DFT results

Crystal & Symmetry & System & Theory & Remark & Result \\
\hline
Na2TiWO6 & #159 & - & DFT-HSE06 & - & magnetic moment per atom 0.00 μ_B/atom \\
Ti4Re3Al & Im-3m & - & PBEsol with the coupling to phonons & - & electronic heat capacity coefficient γel 35.17 mJ/(mol K²) \\
CaYO(BO3) & #62 & temperature: 300 & DFT-r2SCAN & - & largest principal value of the r2SCAN BTE lattice thermal conductivity tensor at 300 K 7.61 W/mK; isotopically pure average lattice thermal conductivity at 300 K (r2SCAN, BTE) 5.26 W/mK; four-phonon contribution to the total scattering rate of heat-carrying phonons at 300 K (BTE, r2SCAN) 11 %; phonon mean free path at 50% cumulative lattice thermal conductivity at 300 K (BTE, r2SCAN) 23.3 nm \\
La2ZnSnO6 & P21/c & - & DFT-r2SCAN & - & crystal density 7.05 g/cm³; decomposition energy (negative if stable) 19 meV/atom; cohesive energy (E_coh) 5.74 eV per atom \\
InNbO3 & #148 & - & vdW-DF-cx & - & calculated Eg^dir 1.44 eV \\
Tm2O2Se & #164 & temperature: 300, carriers: holes, doping: 19 & r2SCAN's bands with HSE06's correction to the gap (with spin-orbit coupling) & 4f levels left out & calculated band gap with SOC 2.91 eV \\
Ca2SbI & #141 & - & DFT-r2SCAN & - & electron effective mass for density of states calculations 0.48 m_0; m*e along the lightest axis 0.28 m_0; largest principal value of the conduction-band effective mass tensor 1.14 m_0; CB to CB+1 separation ΔE at the CBM k-point 1.32 eV; valence-band DOS effective mass 1.75 m_0; mh* along the lightest direction 0.62 m_0 \\
Ni3S8 & R-3 & - & DFT-r2SCAN & - & calculated electronic band gap 0.00 eV \\
Sr2CuO2Br & #166 & - & optB86b-vdW & - & magnetic moment per atom 0.00 μ_B/atom \\
BaTeS3 & #161 & - & DFT-r2SCAN & - & formation energy per atom -1.03 eV per atom \\
LiZr5Sb3 & P63/mcm & - & DFT-r2SCAN & - & calculated electronic band gap 0.00 eV \\
Li2Si5O11 & #5 & - & r2SCAN+rVV10 & - & decomposition energy (negative if stable) 29 meV/atom \\